Computed values

DFT (PBEsol) predicts that the Te_Bi defect (site 2 of 2) in Bi₂O₆PdSr (R3, rhombohedral) (substituted fraction x = 1/8) has a computed HOMO-LUMO gap of 0.000 eV.

EV93 predicts that the Ge_O defect in zircon-type yttrium orthovanadate (substituted fraction x = 1/24) has a computed HOMO-LUMO gap of 0.194 eV.

rVV10 predicts that the V_Te⁰ defect (site 1 of 3) in ordered In₀.₅Ga₀.₅Se₀.₂₅Te₀.₇₅ (P3m1, trigonal) (supercell of 32 atoms) has a computed HOMO-LUMO gap of 0.000 eV.

HSE06 hybrid DFT predicts that the P_S defect in Cd₂OS (I4̄2d, tetragonal) (doped with 25% phosphorus) (remark: doubtful: the run may have ended in a false, metastable or unconverged electronic or spin state) has a computed HOMO-LUMO gap of 0.000 eV.

DFT-LDA gives the As_S defect (site 1 of 2) in Cd₇S₄Se₃ (R3, rhombohedral) (substituted fraction x = 1/8) a computed HOMO-LUMO gap of 0.000 eV.

HSE06 hybrid DFT predicts that CdPb₃SeTe₃ (Pmmm, orthorhombic) has a computed HOMO-LUMO gap of 0.099 eV.

HSE06 hybrid DFT gives the N_O defect (site 1 of 4) in As₂LiO₇Sc (C2, monoclinic) (substituted fraction x = 1/21) a computed HOMO-LUMO gap of 2.959 eV, a total spin magnetic moment of the cell of 1 μ_B and a maximum local spin moment of 0.672 μ_B.

r2SCAN0 predicts that Sc7NiBr12 (R-3) has a computed HOMO-LUMO gap of 2.148 eV and a maximum local spin moment of 0.715 μ_B.

r2SCAN+D4 predicts that the V_Ga⁰ defect (next to 4 As) in AsGa₂InN₂ (P3m1, trigonal) (supercell of 48 atoms) has a computed HOMO-LUMO gap of 0.000 eV.

r2SCAN meta-GGA predicts that the Sb_Pb defect in alpha-lead dioxide (substituted fraction x = 1/8) has a computed HOMO-LUMO gap of 0.000 eV.

DFT-LDA predicts that Ge substituting for P (8-fold site) in Sr3Cd2P4 (C2/m) (1 in 16) has a computed HOMO-LUMO gap of 0.000 eV.

DFT (PBEsol) predicts that the Oᵢ⁰ defect in ordered GeS₀.₂₅Te₀.₇₅ (Cm, monoclinic) (supercell of 32 atoms) has a computed HOMO-LUMO gap of 0.091 eV.

vdW-DF-C09 predicts that the Hᵢ⁰ defect in GaIn₂P₃ (P4̄m2, tetragonal) (supercell of 24 atoms) has a computed HOMO-LUMO gap of 0.000 eV.

DFT (PBEsol) predicts that CoGa₇N₈ (P4/mmm, tetragonal) (dopants far apart) has a computed HOMO-LUMO gap of 0.000 eV.

DD-r2SCANH gives the Fe_Ge defect in strontium orthogermanate (P2₁/c, monoclinic) (substituted fraction x = 1/4) a computed HOMO-LUMO gap of 3.200 eV, a total spin magnetic moment of the cell of 4 μ_B and a maximum local spin moment of 3.434 μ_B.

HSE06 hybrid DFT predicts that the In_Hg defect in mercury selenide (P4₂/mnm, tetragonal) (substituted fraction x = 1/16) has a computed HOMO-LUMO gap of 0.000 eV.

HSE06 hybrid DFT gives the Gaᵢ⁰ defect in Al₄B₃GaP₈ (Cm, monoclinic) (supercell of 32 atoms) a computed HOMO-LUMO gap of 0.000 eV.

HSE06 hybrid DFT gives AgCuZnSnSe4 (I-4) a computed HOMO-LUMO gap of 0.865 eV.

r2SCAN+D3(BJ)-ATM gives the Zr_Ti defect in InNTi₃ (Pm3̄m, cubic) (doped with 8.33% zirconium) a computed HOMO-LUMO gap of 0.000 eV.

HSE06 hybrid DFT predicts that the Mo_Ti defect in PdSiTi (Pnma, orthorhombic) (doped with 25% molybdenum) has a computed HOMO-LUMO gap of 0.000 eV.

r2SCAN meta-GGA predicts that the As_Te defect in AgLaSSrTe₂ (Cmcm, orthorhombic) (substituted fraction x = 1/12) has a computed HOMO-LUMO gap of 0.000 eV.

MS-PBEl predicts that the Snᵢ⁰ defect in ordered SnPtS₁.₅Se₂.₅ (P3m1, trigonal) (supercell of 48 atoms) has a computed HOMO-LUMO gap of 0.000 eV.

DFT-LDA predicts that the V_Sb⁰ defect (site 2 of 7) in Al₆GaSb₇ (R3m, rhombohedral) (supercell of 42 atoms) has a computed HOMO-LUMO gap of 0.000 eV.

HSE06 hybrid DFT predicts that the Sb_Te defect (site 3 of 4) in Cd₅MgSe₂Te₄ (P3m1, trigonal) (substituted fraction x = 1/12) has a computed HOMO-LUMO gap of 0.000 eV.

LAK gives the V_Ge⁰ defect (site 1 of 6) in Ge₁₁Sn (P4̄m2, tetragonal) (supercell of 24 atoms) a computed HOMO-LUMO gap of 0.000 eV.

HSE06 hybrid DFT predicts that ordered In₀.₂₅Ga₀.₇₅P₀.₂₅Sb₀.₇₅ (P1, triclinic) has a computed HOMO-LUMO gap of 0.000 eV.

DFT (PBEsol) predicts that the V_As⁰ defect in ordered Ga₀.₂₅Al₀.₇₅As (I4̄2m, tetragonal) (supercell of 32 atoms) has a computed HOMO-LUMO gap of 0.000 eV.

DFT-LDA gives the C_Se defect in stannite CZTSe (substituted fraction x = 1/16) a computed HOMO-LUMO gap of 0.000 eV.

rev-vdW-DF2 gives Ga₄In₃Sb₇ (P1, triclinic) a computed HOMO-LUMO gap of 0.000 eV.

DD-r2SCANH gives the Ca_Rb defect in ClIRb (P1̄, triclinic) (substituted fraction x = 1/10) a computed HOMO-LUMO gap of 3.067 eV, a total spin magnetic moment of the cell of 1 μ_B and a maximum local spin moment of 0.393 μ_B.

BLYP predicts that Cu₃S₄V (I4̄2m, tetragonal) has a computed HOMO-LUMO gap of 0.000 eV.

r2SCAN meta-GGA predicts that AuCuSe₃Te (P2₁/m, monoclinic) has a computed HOMO-LUMO gap of 0.000 eV.